amorphous In-Ga-Zn-O (In:Ga:Zn = 2:3:1), Ga atom (neighbours O at 1.85, 1.88 and 1.91 Å; nearest metal Ga at 3.00 Å; 2.28 Å from the defect) with the most spin in its sphere at an O vacancy holding one H (charge 0; as H on metal; the missing O was bonded to 1 In, 1 Ga and 1 Zn; nearest metals In at 1.9 Å, Zn at 2.1 Å, Ga at 2.3 Å, In at 3.3 Å and In at 3.4 Å) by r2SCAN meta-GGA (remark: a learned potential made the glass; it may ionize in a larger cell; this form is never the stable one in HSE06) -> net s spin on the atom (in its PAW sphere) 0.172 electrons, net p spin on the atom (in its PAW sphere) 0.134 electrons, net d spin on the atom (in its PAW sphere) -0.002 electrons
gas-phase dissociative ionization e⁻ + AlMe2(OH) → AlMe2 + OH⁺ + 2 e⁻ by CCSD(T)//ωB97X-D3(BJ) (remark: not checked against measurements) -> thermochemical threshold energy at 0 K 18.59 eV